{"formula": "GeSb2Se2Te2", "sg": "R-3m", "case": "substitutional Br impurity at the Se site (BrSe), 1/8 substitution", "xc": "PBEsol", "lattice parameter a [Å]": 4.088, "unit-cell parameter c [Å]": 38.79, "mean distance between the dopant and its 6 nearest neighbours [Å]": 3.140, "relative change in volume per atom [%]": 1.661}
{"formula": "NbMoSe4", "sg": "P-6m2", "xc": "PBE+D3(BJ)", "lattice parameter a [Å]": 3.349, "unit-cell parameter c [Å]": 12.61}
{"formula": "Ti2CN", "sg": "P-3m1", "case": "substitutional Hf impurity at the Ti site (HfTi), 12.5% Hf substitution", "xc": "PBE", "lattice parameter a [Å]": 3.020, "unit-cell parameter c [Å]": 5.196, "mean distance between the dopant and its 6 nearest neighbours [Å]": 2.220, "relative change in volume per atom [%]": 3.140}
{"formula": "ordered Ga0.5Al0.5N", "sg": "Pmc21", "xc": "PBE", "lattice parameter a [Å]": 3.174, "unit cell dimension b [Å]": 5.489, "unit-cell parameter c [Å]": 5.144}
{"formula": "cubic Li3Bi", "sg": "Fm-3m", "case": "substitutional Cd impurity at the Li site (CdLi) (next to 4 Bi and 4 Li), 1/24 substitution", "xc": "PBEsol", "lattice parameter a [Å]": 6.713, "mean distance between the dopant and its 8 nearest neighbours [Å]": 2.982, "relative change in volume per atom [%]": 2.788}
{"formula": "ordered In0.2Ga0.4Al0.4As", "sg": "R3m", "xc": "PBEsol", "lattice parameter a [Å]": 4.069, "unit-cell parameter c [Å]": 49.92, "density ρ [g cm⁻³]": 4.753, "⟨dNN⟩ [Å]": 2.469, "closest atom–atom distance [Å]": 2.439}
{"formula": "CdZn5O6", "sg": "P3m1", "xc": "PBE", "lattice parameter a [Å]": 3.323, "unit-cell parameter c [Å]": 16.32}
{"formula": "zinc-blende BP", "sg": "F-43m", "case": "substitutional Ge impurity at the P site (GeP), 1/16 substitution", "xc": "r2SCAN", "lattice parameter a [Å]": 4.546, "mean distance between the dopant and its 4 nearest neighbours [Å]": 2.056, "relative change in volume per atom [%]": 0.915}
{"formula": "Mg2Sn", "sg": "P-62m", "experiment": "Mg2Sn (Fm-3m): density = 3.53 g/cm³ (298 K)", "xc": "LDA", "lattice parameter a [Å]": 5.606, "unit-cell parameter c [Å]": 4.916, "density ρ [g cm⁻³]": 4.153, "⟨dNN⟩ [Å]": 3.086, "closest atom–atom distance [Å]": 3.085}
{"formula": "ordered Sc0.75Ga0.25N", "sg": "I4/mmm", "xc": "PBE", "lattice parameter a [Å]": 4.480, "unit-cell parameter c [Å]": 8.883, "density ρ [g cm⁻³]": 4.855, "⟨dNN⟩ [Å]": 2.218, "closest atom–atom distance [Å]": 2.208}
{"formula": "Mo", "sg": "Im-3m", "experiment": "a = 3.147 Å (powder, 298 K, X-ray diffraction), density = 10.2 g/cm³ (bc cubic, 293 K)", "xc": "PBEsol", "lattice parameter a [Å]": 3.132, "density ρ [g cm⁻³]": 10.38, "⟨dNN⟩ [Å]": 2.712, "average bond length from Mo to its 8 closest atoms [Å]": 2.712}
{"formula": "Cd4YZn11O16", "sg": "P1", "xc": "PBE", "lattice parameter a [Å]": 6.433, "unit cell dimension b [Å]": 6.796, "unit-cell parameter c [Å]": 10.56}
{"formula": "TaNbN", "sg": "P31m", "xc": "r2SCAN", "lattice parameter a [Å]": 5.299, "unit-cell parameter c [Å]": 4.958, "density ρ [g cm⁻³]": 11.89, "⟨dNN⟩ [Å]": 2.152, "average bond length from N to its 6 closest atoms [Å]": 2.161}
{"formula": "W2MoSi6", "sg": "I4/mmm", "xc": "PBEsol", "lattice parameter a [Å]": 3.201, "unit-cell parameter c [Å]": 23.45, "density ρ [g cm⁻³]": 8.735, "⟨dNN⟩ [Å]": 2.590, "closest atom–atom distance [Å]": 2.571}
{"formula": "Al2Se3", "sg": "R3", "xc": "r2SCAN", "lattice parameter a [Å]": 6.702, "unit-cell parameter c [Å]": 19.28}
{"formula": "TaWN2", "sg": "Pmc21", "xc": "PBE", "lattice parameter a [Å]": 2.894, "unit cell dimension b [Å]": 5.827, "unit-cell parameter c [Å]": 5.051}